Al₂B₅ (Cmmm) was studied in r²SCAN, where its average volume per atom equals 8.8 A^3/atom. Within r²SCAN+rVV10, KNa3Cd2Bi2O (Immm) is found to have an average volume per atom of 24.5 A^3/atom. AlBaCuMgSe₄ (I4̄) was studied in r²SCAN+rVV10, where its average volume per atom equals 24.9 A^3/atom. Within r²SCAN, CaCdSe₂ (Pmn2₁) is found to have an average volume per atom of 27.7 A^3/atom. Within r²SCAN, Ga₅Ge₃ (Cmcm) is found to have an average volume per atom of 20.1 A^3/atom. Within r²SCAN, BCr₅ (I4/mmm) is found to have an average volume per atom of 12.1 A^3/atom. BaCd₄MgO₈Pb₂ (I4/mmm) was studied in r²SCAN, where its average volume per atom equals 14.6 A^3/atom. CoPt₂Te₄ (C2/m) was studied in r²SCAN+rVV10, where its average volume per atom equals 22.9 A^3/atom.